Calculated properties

With r2SCAN, we obtain for Cu at a Ni site of the [1-10] Σ9 (221) symmetric tilt grain boundary in NiAl with the CsCl structure (substituting on the most open Ni site, one solute atom per 0.74 nm²) (remark: not checked against measurements) a solute segregation energy, referenced to a substitutional site in bulk NiAl (negative values favour segregation) of -0.14 eV.